DFT results

r2SCAN+rVV10 run on AuAsO2 in C2, for T = 600 K finished: single-grain lattice thermal conductivity κ_l (a axis, 100 nm grain) = 1.6 W m⁻¹ K⁻¹, lattice thermal conductivity along the b axis within a single 100 nm grain = 0.83 W m⁻¹ K⁻¹, intragranular κ_lat along the c axis (grain size 100 nm) = 0.62 W m⁻¹ K⁻¹